Computed values

DFT-HSE06 run on HfZrO4 [Pc], Ta on Hf's site next to interstitial H, net spin 0 μB at charge -2 and 1 μB at charge -3 finished: mass-weighted lattice relaxation ΔQ between the -2 and -3 charge states = 2.14 amu^½ Å, maximum ionic displacement between the -2 and -3 charge states = 0.16 angstrom
CCSD(T)//ωB97X-D3(BJ) run on oxidative addition RuCl2(CO)2(g) + CH3OH(g) → RuH(CH3O)Cl2(CO)2(g) (remark: the same calculation in ωB97M-V missed its lab check on transition metals' reaction enthalpies) finished: enthalpy of reaction at 298 K = 74.7 kJ mol⁻¹
ωB97X-D3(BJ) run on transition state of the gas-phase ligand metathesis of HfH3(CH3O) with AlH3 yielding HfH4 and AlH2(CH3O), reaction path with 2S+1 = 1 finished: r_Hf–O (breaking bond) = 1.93 angstrom, Mayer bond order for the Hf-O bond being cleaved = 0.93, r_Al–H (breaking bond) = 2.11 angstrom, Mayer bond order for the Al-H bond being cleaved = 0.18, bond-forming Hf···H distance = 1.87 angstrom, Mayer bond order between the bond-forming Hf and H atoms = 0.79
DFT-HSE06 run on zinc-blende ZnSe [F-43m], Li on Zn's site next to N on Se's site, in its lowest form at each charge (remark: not checked against measurements) finished: relaxation volume for q = -1, EF at the VBM = -19.8 Å³, relaxation volume (charge state -1, electron reservoir at the CBM) = -31.3 Å³, strain derivative of the defect formation energy, dE_f/dε, for biaxial tension in the (001) plane, q = -1, EF at the VBM = 65 meV/%, lowest slope of formation energy vs. tensile strain among defect orientations, uniaxial stress along [110], charge -1, Fermi level at the valence band maximum = 24 meV/%, maximum strain derivative of the defect formation energy over orientations, uniaxial tension along [110], charge state -1, Fermi level at the VBM = 41 meV/%
DFT-HSE06 run on polar orthorhombic (Pca21) Hf0.5Zr0.5O2 with Sr on 3.12% of the cation sites and W on 3.12% of the cation sites, stress-free, one quasi-random Hf15Zr15SrWO64 cell (remark: not checked against measurements) finished: a-axis length = 5.277 angstrom, b-axis lattice constant = 5.059 angstrom, c-axis lattice parameter = 5.090 angstrom
LAK on r2SCAN geometries run on amorphous multicomponent oxide with In, Ga and Zn cations in a mole ratio of 1:1:4, Zn atom (bonded to 4 O; 3.08 Å from the defect) at interstitial H (charge -1; as H on metal; nearest metals Zn at 1.6 Å, Zn at 1.7 Å, In at 2.9 Å, In at 2.9 Å and Zn at 3.0 Å) (remark: such values missed their lab check; a learned potential made the glass; usually not the lowest form at this charge) finished: nuclear quadrupole coupling constant C_Q of ⁶⁷Zn = -10.7 MHz
transition-state theory with Eckart tunneling on PBE0-D3(BJ)//ωB97X-D3(BJ) run on gas-phase protolysis Ru(CH2CHCH2)2(cod) + HCOOH → Ru(CH2CHCH2)(HCOO)(cod) + CH3CHCH2, cod: 1,5-cyclooctadiene (remark: the same calculation in ωB97M-V missed its lab check on rates; part of the path wasn't followed, so the barrier may be higher; a far lower saddle may exist) finished: common logarithm of the high-pressure limiting rate coefficient in cm³ molecule⁻¹ s⁻¹ at 100 °C = -20.1, common logarithm of the high-pressure limiting rate coefficient in cm³ molecule⁻¹ s⁻¹ at 200 °C = -19.1, common logarithm of the high-pressure limiting rate coefficient in cm³ molecule⁻¹ s⁻¹ at 300 °C = -18.3, common logarithm of the high-pressure limiting rate coefficient in cm³ molecule⁻¹ s⁻¹ at 400 °C = -17.7
r2SCAN+rVV10 run on (110) surface of α-PdCl2, ligand transfer Cl* + Hacac → acac* + HCl, which hands acac to a top Pd atom (originally bonded to 4 Cl), 1.55 nm² slab cell (remark: this method missed its lab check on barriers; a lower path may exist; the product has a lower form; the saddle may be that of another motion) finished: effective activation energy Ea,eff (largest uphill climb from any state to a later one, desorption included) = 2.70 eV
LAK on r2SCAN geometries run on amorphous In-Ga-Zn oxide (In:Ga:Zn = 3:2:1), O atom (bonded to 2 In and 1 Ga; to 1 In and 2 Ga without the defect; 1.61 Å from the defect) at an O vacancy with one H 6.8 Å away (charge +1; as H on metal; the missing O was bonded to 2 In, 1 Ga and 1 Zn; the metals nearest to the vacant site are Zn at 1.9 Å, In at 1.9 Å, Ga at 2.3 Å, In at 2.5 Å and In at 3.4 Å) (remark: such values missed their lab check; a learned potential made the glass; includes a lasting rearrangement of the glass) finished: ¹⁷O NMR quadrupolar coupling parameter C_Q = 3.61 MHz
r2SCAN-D4//ωB97X-D3(BJ) run on protonolysis reaction HfF4 + CH3CH(CH3)OH → Hf(CH3CH(CH3)O)F3 + HF in the gas phase (remark: the same calculation in ωB97M-V missed its lab check on activation energies; the saddle lies below the separated products) finished: ΔH‡(298 K) relative to separated reactants on the singlet surface = -18.2 kJ mol⁻¹
LAK on r2SCAN geometries run on amorphous ternary oxide containing indium and zinc in a mole ratio of 5 to 1, In atom (bonded to 6 O; 3.18 Å from the defect) at an O vacancy (charge +2; the missing O was bonded to 3 In; nearest metals In at 2.3 Å, In at 2.5 Å, In at 2.8 Å, In at 3.2 Å and In at 3.2 Å) (remark: such values missed their lab check, which had only other elements; a learned potential made the glass) finished: quadrupole coupling constant C_Q of ¹¹⁵In = -163 MHz
RPBE on rescaled r2SCAN geometries run on Ti2CN [I4_1/amd], one O atom captured by the N monovacancy, nearest neighbors of O: 6 Ti (remark: not checked against measurements; the lowest interstitial has a host atom off its site, which may take a high barrier to reach; in the undisturbed crystal it would dissolve less, bind to vacancies much more strongly and perhaps move faster) finished: ZPE-uncorrected E_bind(O_i–vacancy) with attraction taken as positive = 4.84 eV, Eb(O–vacancy) for interstitial O (positive = bound, incl. r²SCAN ZPE) = 4.84 eV